Compound, Space group, System, Functional, Result
Be3MnSe4, I-42m, -, r2SCAN meta-GGA, magnetic moment per atom 0.0 μB/atom
BaAg2O2, I41/amd, (100) surface, r2SCAN meta-GGA, valence band maximum below the vacuum level 4.1 eV